Computed values

According to HSEsol+SOC, a (100)-oriented slab of MoWTa (thickness t ≈ 13 Å) has a work function Φ of 4.22 eV.

According to vdW-DF-C09, the (110) surface of NiMoTiHf in P4mm (6.7 Å thick film) has a work function Φ of 3.93 eV.

According to r2SCAN+D3(BJ)+SOC, an isolated sheet of ordered Ga2S1.5Te1.5 in Cm (2 layers thick) has a work function Φ of 4.96 eV.

At the DFT-r2SCAN level, the (001) surface of Sc3Si in Pnma (8.4 Å thick film) shows a work function Φ of 3.02 eV.

At the BEEF-vdW level, the (100) surface of ZnPt2SrGe in I-4m2 (10.8 Å thick film) shows a work function Φ of 4.04 eV.

According to DFT (LDA), a (001) film of Mn4Al3 (about 10 Å thick ({100} on the underlying cubic axes)) has a work function Φ of 3.85 eV.

According to DFT (LDA), the (110) surface of SnSeTe in Pnma (7.8 Å thick film) has a work function Φ of 4.95 eV.

According to DFT-r2SCAN, the (100) surface of CuAuPtTi in I-4m2 (5.8 Å thick film) has a work function Φ of 4.90 eV.

At the DFT-r2SCAN level, a (10-10)-oriented slab of PtCo4Fe (≈10 Å thick, Co → Mn substitution at the outermost Co sites) shows a work function Φ of 3.77 eV.

At the HSE12s level, the (001) surface of La3FeC3 in Cmcm (8.2 Å film) (remark: doubtful) shows a work function Φ of 3.03 eV.

According to WC, the (11-20) surface of Al3Cu3Pt4 in P3m1 (8.3 Å thick film) has a work function Φ of 4.57 eV.

At the DFT-HSE06 level, the (110) surface of Al3Cu2Sr4 in C2/m (11.7 Å thick film) shows a work function Φ of 2.40 eV.

According to DFT-PBEsol, the (100) surface of NbCs2Cl4I2 in I4/mmm (15.4 Å thick film) has a work function Φ of 4.29 eV.

According to DFT-HSE06, the (10-10) surface of In3Se in R-3m (5.7 Å thick film) (remark: doubtful) has a work function Φ of 3.87 eV.

According to DFT-PBEsol, the (100) surface of Pt2CoCr in I4/mmm (3.7 Å thick film) (remark: not the ground state) has a work function Φ of 5.26 eV.

At the DFT-PBEsol level, a (100)-oriented slab of Sn4CaSe6 (thickness: approx. 9 Å, indexing: ordered cell, substitution: S for outermost Se) shows a work function Φ of 4.83 eV.

At the DFT-PBEsol level, the (101) surface of VSn2 in I4/mcm (10.3 Å film) shows a work function Φ of 4.36 eV.

At the DFT-HSE06 level, the (100) surface of GaLa4Sb in C2/c (12.3 Å thick film) shows a work function Φ of 2.55 eV.

At the DFT-r2SCAN level, the (100) surface of AgPd6Fe2 in C2/m (8.1 Å thick film) shows a work function Φ of 4.47 eV.

At the WC level, the (101) surface of TaTi in P4/mmm (10.3 Å thick film) shows a work function Φ of 3.51 eV.

At the r2SCAN+rVV10 level, the (100) surface of Ni2RuW in I-4m2 (7.4 Å thick film) shows a work function Φ of 4.81 eV.

At the DFT-r2SCAN level, the (11-20) surface of CoAg3Al3 in R3m (7.1 Å film) shows a work function Φ of 4.33 eV.

At the WC level, the (110) surface of Sn5Te6 in C2/m (18.6 Å film) shows a work function Φ of 4.57 eV.

According to DFT-r2SCAN, the (001) surface of michenerite (BiPdTe) (13.3 Å thick film) has a work function Φ of 4.50 eV.

According to rev-vdW-DF2, a (110)-oriented slab of Ag3Pt2 (~9 Å thick ({210} of the parent cubic lattice), outermost Ag replaced by Au) has a work function Φ of 5.34 eV.

At the DFT-r2SCAN level, a (100)-oriented slab of Ni5Rh4 (~8 Å thick ({110} of the parent cubic lattice), outermost Ni replaced by Pt) (remark: doubtful) shows a work function Φ of 4.52 eV.

At the DFT-PBEsol level, a (100)-oriented slab of RhY2Si2 (thickness t ≈ 13 Å (ordered-cell indices)) shows a work function Φ of 3.43 eV.

According to DFT-r2SCAN, the (100) surface of RbO8 in C2/m (14.0 Å thick film) has a work function Φ of 4.95 eV.

At the vdW-DF-cx level, the (100) surface of Ni2ZrSi2 in I4/mmm (7.5 Å thick film) shows a work function Φ of 4.41 eV.

At the DFT-PBEsol level, the (010) surface of Rh5V in Cmmm (11.2 Å thick film) shows a work function Φ of 4.83 eV.

At the DFT-PBEsol level, the (100) surface of SnMg7 in I4/mmm (4.5 Å thick film) shows a work function Φ of 3.76 eV.

At the r2SCAN+rVV10 level, the (101) surface of AgHfGe2 in P4/nmm (10.7 Å thick film) shows a work function Φ of 4.99 eV.